Calculated properties

A two-dimensional structure of ordered In$_{0.5}$Ga$_{0.5}$Se was studied in DFT (PBEsol), where its average distance from each atom to its closest neighbor equals 2.491 Å, its z$_{max}$ − z$_{min}$ of the atomic positions equals 5.115 Å, its lattice parameter a equals 3.853 Å, its unit cell dimension b equals 6.700 Å, its average distance from In to its 4 nearest neighbors equals 2.632 Å and its average distance from Ga to its 4 nearest neighbors equals 2.498 Å.